Simulation summary

- Mg4SiS6 (space group Cc): r2SCAN meta-GGA (remark: the crystal is unstable) S release energy relative to solid S 1.05 eV per S atom
- TlBiP2S6 (space group P21): r2SCAN+rVV10 S release energy relative to solid S 0.58 eV per S atom, first-step mass loss due to S release 8.4 %
- CuPS (space group Pbcn): r2SCAN meta-GGA (remark: the crystal is unstable) S release energy relative to solid S 0.45 eV per S atom